{"formula": "ordered GaP0.5As0.25Sb0.25", "sg": "P222_1", "case": "C on the P site (C_P) (site 1 of 2), 1 in 8", "xc": "DFT (LDA)", "theoretical gap between the highest occupied and lowest unoccupied levels [eV]": 0.000}
{"formula": "Al3Ga2CuY3", "sg": "P31m", "case": "neutral Al vacancy (V_Al), 27-atom cell, from the pure elements", "xc": "DFT-PBEsol", "energy of formation [eV]": 1.9}
{"formula": "AgRuZrSc", "sg": "P4mm", "case": "(110)-oriented surface, 6.7 Å film", "xc": "DFT-HSE06", "remark": "doubtful: it includes the strain energy of another functional's geometry", "specific surface energy [J/m^2]": 1.5}
{"formula": "beta-AuTi3", "case": "Cd on the Au site (Cd_Au), 1 in 16", "xc": "r²SCAN+SOC", "mean density of states in a window of roughly ±0.4 eV centred on EF [states/eV per atom]": 0.972}
{"formula": "GaRh3", "sg": "Pm-3m", "case": "(311)-oriented surface, 11.4 Å film", "xc": "BEEF-vdW", "work function φ [eV]": 5.0}
{"formula": "CSiO4", "sg": "P2_1", "case": "Ga on the C site (Ga_C), 1 in 4", "xc": "DFT-HSE06", "theoretical largest Eg near the Fermi energy [eV]": 5.297, "theoretical gap between the highest occupied and lowest unoccupied levels [eV]": 1.760, "net spin magnetisation per cell [Bohr magnetons]": 1, "maximum spin magnetic moment on a single atom [Bohr magnetons]": 0.587}
{"formula": "CrTi3N4", "sg": "Cmmm", "xc": "DFT-PBEsol", "volume per atom [Å^3/atom]": 9}
{"formula": "CuV12Ge3", "sg": "Pmmm", "case": "neutral vanadium vacancy (Vac_V) (site 5 of 5), 32-atom cell", "xc": "DFT-r2SCAN", "mean density of states in a window of roughly ±0.4 eV centred on EF [states/eV per atom]": 1.123}